DFT results

PBEsol run on rock-salt SnP [Fm-3m], Bi substituting for Sn, 1 in 16 finished: near-Fermi-level density of states (DOS, window half-width ≈ 0.4 eV) = 0.328 states/eV per atom
PBE run on B20 PtAl [P2_13] (remark: doubtful) finished: near-Fermi-level density of states (DOS, window half-width ≈ 0.4 eV) = 0.183 states/eV per atom
vdW-DF-C09 run on Ba2NaOsO6 [Fm-3m] (remark: doubtful) finished: near-Fermi-level density of states (DOS, window half-width ≈ 0.4 eV) = 0.404 states/eV per atom, maximum atom-resolved spin moment = 0.001 Bohr magnetons
PBE run on orthorhombic Be3La2As3P [Amm2] finished: near-Fermi-level density of states (DOS, window half-width ≈ 0.4 eV) = 0.212 states/eV per atom
AM05 run on cubic PbGe [F-43m], neutral H at an interstitial site (H_i), 32-atom cell (remark: doubtful: the k-mesh, or the interpolation on it, may be too coarse) finished: near-Fermi-level density of states (DOS, window half-width ≈ 0.4 eV) = 0.172 states/eV per atom
PBE run on cubic NbCo2 [Fd-3m], neutral Nb monovacancy (V_Nb), 24-atom cell finished: near-Fermi-level density of states (DOS, window half-width ≈ 0.4 eV) = 1.425 states/eV per atom, total spin magnetic moment of the cell = 0.081 Bohr magnetons, maximum atom-resolved spin moment = 0.011 Bohr magnetons
LDA run on R8 germanium, neutral native Ge interstitial (Ge_i), 32-atom cell finished: near-Fermi-level density of states (DOS, window half-width ≈ 0.4 eV) = 0.269 states/eV per atom
r²SCAN run on monoclinic Si2CGe [Cm] finished: near-Fermi-level density of states (DOS, window half-width ≈ 0.4 eV) = 0.110 states/eV per atom
LAK run on L12 AlFe3, neutral Fe antisite on the Al site (Fe_Al), 32-atom cell finished: near-Fermi-level density of states (DOS, window half-width ≈ 0.4 eV) = 0.505 states/eV per atom, degree of spin polarisation around EF = -43.57 %, total spin magnetic moment of the cell = 62.71 Bohr magnetons, maximum atom-resolved spin moment = 2.994 Bohr magnetons
r²SCAN run on trigonal Ge2Si3C3Sn2 [P3m1] finished: near-Fermi-level density of states (DOS, window half-width ≈ 0.4 eV) = 0.077 states/eV per atom
rSCAN run on Ti6C5N [P-3m1] finished: near-Fermi-level density of states (DOS, window half-width ≈ 0.4 eV) = 0.186 states/eV per atom
LDA run on tetragonal TiNiSi2 [P4/mmm], neutral Si monovacancy (V_Si) (site 2 of 2), 32-atom cell finished: near-Fermi-level density of states (DOS, window half-width ≈ 0.4 eV) = 0.542 states/eV per atom